Simulation summary

formula & case & method & remark & result \\
\hline
H_1 on Cu(111) & - & transition-state theory on RPBE with r²SCAN+rVV10's prefactor & the same calculation in r2SCAN+rVV10 missed its lab check on barriers; only a scale, as the barrier is under 3 kT & rate per path of hopping in the easiest direction (250 °C) 9.9e+11 s⁻¹; rate per path of hopping in the easiest direction (400 °C) 1.8e+12 s⁻¹ \\
inward oxygen diffusion at TaSi$_{2}$(10$\bar{1}$2) (Si-terminated) & 1.0 O atoms/nm², from its most stable site on the surface to that up to 2.15 Å deep & BEEF-vdW + harmonic transition-state theory on rescaled rev-vdW-DF2 geometries and vibrations & not checked against measurements; a lower route may have been missed & log10 of the rate constant in s⁻¹ (200 °C) -22.4; log10 of the rate constant in s⁻¹ (300 °C) -16.2; log10 of the rate constant in s⁻¹ (400 °C) -11.9 \\
amorphous InGaZnO$_{4}$ cooled from the melt at 270 K/ps & O atom (bonded to 1 Ga and 3 Zn at 1.90 to 2.16 Å), defect-free, quenched sample 1 & HSE06 on r²SCAN geometries & such values missed their lab check; a learned potential made the glass & quadrupole coupling C_Q of ¹⁷O -4.57 MHz \\
reaction MoCp2Cl2* + Al(CH3)3* → MoCp2Cl* + Al(CH3)3Cl* on Mo(110) & - & harmonic transition-state theory on optB88-vdW//rev-vdW-DF2 & the same calculation in rev-vdW-DF2 missed its lab check on barriers; a pose with a barely broken bond is lower; the barrier may be far too high, as the path may not begin at the reactant's lowest pose; DFT didn't follow the whole path & log10 of the backward rate constant in s⁻¹ (300 °C, per site at unit coverages) -15.6 \\
gaseous TiH(NHMe)3⁻ & doublet, anion of: hydridotris(methylamido)titanium & ωB97X-D3(BJ) & - & lowest Hirshfeld spin population on one methylamido ligand 0.02; highest Hirshfeld spin population on one methylamido ligand 0.03 \\
the aqueous cleavage of the Sn-O bond of Sn(OH)3-OZn(OH)(H2O)2 (a cluster model of an oxide of In, Ga, Zn or Sn, such as IGZO or ITO) by acid hydrolysis with H3O⁺ & 3 further explicit waters, etchant at 1 mol/L, hydrolysis & PBE0-D3(BJ)/SMD//B3LYP-D4 & this method missed its lab check; the change with temperature is unreliable; the metal has fewer neighbors than in many solids, so may react far more easily than its film; the metal may hold too few waters; ωB97M-V's barriers on metals are below measured ones; forms with a further bridge, which can be much lower, were left out & log10 of the Eyring rate per bond in s⁻¹ (80 °C, 1 mol/L of etchant) 3.0; log10 of the Eyring rate per bond in s⁻¹ (160 °C, 1 mol/L of etchant) 4.8 \\
the reaction hfac* + N2H4* → Hhfac* + NH2NH* on Ru(0001) & Hhfac: hexafluoroacetylacetone (enol), hfac: hexafluoroacetylacetonate & rev-vdW-DF2 & - & N-H distance in the transition state (breaking bond) 1.70 Å; O-H distance in the transition state (forming bond) 1.05 Å; magnitude of the transition state's imaginary frequency (rigid slab) 262 cm-1; net Bader charge on the adsorbate in the transition state -1.27 e; zero-point correction to the forward barrier -0.08 eV \\
gaseous AlMe2(OH2) & name: aquadimethylaluminium & ωB97M-V//ωB97X-D3(BJ) & - & change in the cation's energy on relaxing from the neutral's geometry -1.16 eV; change in the anion's energy on relaxing from the neutral's geometry (the anion is in loosely held pieces) -0.47 eV \\
gas-phase ion-pair formation e⁻ + BMe2(OH) → BMe2⁺ + OH⁻ + e⁻ & - & PBE0-D3(BJ)//ωB97X-D3(BJ) & not checked against measurements & thermochemical threshold energy at 0 K 10.70 eV \\
amorphous HfO$_{2}$ surface with an OH density of 6.7 nm⁻² & methoxo(methyl)bis(methylcyclopentadienyl)hafnium adsorbed on a full inhibitor layer of butylphosphonic acid (bound by BuPO3H2 + OH* → PC4H10O3* + H2O; 3.3 per nm²), less one molecule per cell,, 1.19 nm² cell, gas at 10 Pa & transition-state theory on ωB97M-V//r²SCAN+rVV10 & not checked against measurements; one patch of a glass that a learned potential made; with estimated vibrations & log10 of the equilibrium fractional coverage by the intact molecule, ignoring reactions (250 °C) -2.7 \\
a shorted capacitor of polar (Pca21) Hf0.5Zr0.5O2 (111) between Ru(0001) electrodes & 6 cation planes thick, ordered alloy, hcp Ru strained to fit the film, abrupt single-domain model, polarization counted from cubic fluorite, with 1/2 N added for each outermost cation at its top interface, polarized toward the top interface & RPBE on r²SCAN+rVV10 geometries & not checked against measurements & shift of the top interface's electron barrier from the stoichiometric interface's 0.13 eV \\
Ti-doped polar orthorhombic Hf$_{0.5}$Zr$_{0.5}$O$_{2}$ (Pca2₁) with Ti on 6.25% of cation sites & (001) film at -1% biaxial strain, one quasi-random Hf15Zr15Ti2O64 cell, uniform polarization reversal with the polar and spacer layers swapping roles & GGA-PBEsol & not checked against measurements & switching barrier 61.0 meV per formula unit; energy of the reversed state relative to the start, with the dopants left in place 0.0 meV per formula unit; spontaneous polarization (half the charge switched along c) 58.2 μC/cm² \\